Simulation summary

With DFT-r2SCAN, we obtain for the magnesium cadmium zinc selenide MgCdZn2Se4 (I-42m, no. 121) a bulk elastic modulus of 57 GPa.

With DFT-r2SCAN, we obtain for YMn2GeC (Cmcm, no. 63) a bulk elastic modulus of 98 GPa.

Calculations on the copper mercury telluride CuHgTe2 (I-42d, no. 122) with DFT-r2SCAN yield a bulk elastic modulus of 50 GPa.

Calculations on BaMg2(PO4)2 (R-3) with DFT-r2SCAN yield a bulk elastic modulus of 77 GPa.

Calculations on BaMnF5 (P212121) with r2SCAN+U yield a bulk elastic modulus of 47 GPa.

With r2SCAN+rVV10, we obtain for (NH4)4(CO3)(HCO3)2·H2O (Fmm2, no. 42) a bulk elastic modulus of 34 GPa.

Calculations on A15 V3Pd with DFT-PBEsol yield a bulk elastic modulus of 216 GPa.

With r2SCAN+rVV10, we obtain for ZnInAsTe (R3m, no. 160) a bulk elastic modulus of 56 GPa.

With DFT-r2SCAN, we obtain for the titanium indium nitride Ti2In2N (P63/mmc, no. 194) a bulk elastic modulus of 116 GPa.

Calculations on Mn5Co3 intermetallic (Cmmm, no. 65) with DFT-r2SCAN yield a bulk elastic modulus of 145 GPa.

With DFT-r2SCAN, we obtain for Al5C3N (P63mc, no. 186) a bulk elastic modulus of 176 GPa.

With DFT-r2SCAN, we obtain for the yttrium iridium silicide Y2Ir12Si7 (P-3, no. 147) a bulk elastic modulus of 249 GPa.